DFT results

Calculations on ZrNb5C4 (space group P3m1) with DFT-PBEsol yield a density of states within about 0.2 eV of the Fermi level of 0.603 states/eV per atom.
Calculations on rhombohedral LaRu2FeO6 (space group R3, No. 146) with DFT (r2SCAN) yield a density of states within about 0.2 eV of the Fermi level of 0.406 states/eV per atom, a spin polarisation near the Fermi level of -99.49 % and a largest spin moment on one atom of 3.919 μB.
Calculations on CaCuOSe (space group P4/nmm) with WC yield a density of states within about 0.2 eV of the Fermi level of 0.878 states/eV per atom.
Experimentally, unstrained NiO (rock salt, Fm-3m) has an ordered moment of 2 μB (for Ni). Calculations on rock-salt NiO (-0.8% biaxial strain in the (001) plane) with DFT-PBEsol (remark: not the ground state) yield a density of states within about 0.2 eV of the Fermi level of 0.890 states/eV per atom, a mean Fermi velocity of 3.691 10⁵ m/s, a spin polarisation near the Fermi level of -21.01 % and a largest spin moment on one atom of 0.879 μB.